According to r2SCAN, LuSc2AlO6 (R3) has a formation energy from the elements of -3.64 eV per atom. At the HSE06 level, Mg3CdSTe3 (R3m) (on the lattice of Mg3ZnSTe3) shows a calculated energy gap of 2.62 eV. At the HISS level, ReMnSrBa2O8 (R3m) shows a largest on-site spin moment of 1.672 μB. According to r2SCAN, Ta2NbSn2 (P4/mbm) (remark: doubtful: the cell is unstable against strain in DFT) has a stiffness matrix element C11 of -113.9 GPa, a stiffness matrix element C12 of 463.7 GPa, a stiffness matrix element C13 of 129.1 GPa, a stiffness matrix element C33 of 200.0 GPa and a stiffness matrix element C44 of 99.21 GPa. At the r2SCAN level, InCuPt2 (Cmmm) shows a formation energy from the elements of -0.36 eV per atom. According to PBEsol, GaIn3YN5 (R3m) has a formation energy from the elements of -0.34 eV per atom. According to r2SCAN, AgPt2Y (I4/mmm) has a calculated energy gap of 0.00 eV. According to HSE06, Fr2PbCl4 (I4/mmm) (remark: without LO-TO splitting) has a highest Γ-point phonon frequency of 187 1/cm. At the r2SCAN level, Ga (Cmcm) (at 12 GPa) shows a density of electronic states g(E) within roughly 0.2 eV on either side of the Fermi level of 0.299 states/eV per atom. According to PET-MAD-S 1.6 (machine-learned potential), MgHg3S4 (P-4m2) has a VRH shear modulus G of 14.14 GPa, a Young's modulus (Voigt–Reuss–Hill average) of 39.10 GPa, a stiffness matrix element C11 of 79.75 GPa, a stiffness matrix element C12 of 37.00 GPa, a stiffness matrix element C13 of 50.50 GPa and a stiffness matrix element C33 of 63.24 GPa. According to HISS, AgHfPO5 (C2/c) has a Debye temperature from elastic constants of 383.1 K. At the PET-OMAD-S (machine-learned potential) level, Cd3MgBa2Ge4 (C222) (+1% biaxial strain in the (001) plane, other dimensions held) (remark: without LO-TO splitting) shows a highest Γ-point phonon frequency of 225 1/cm.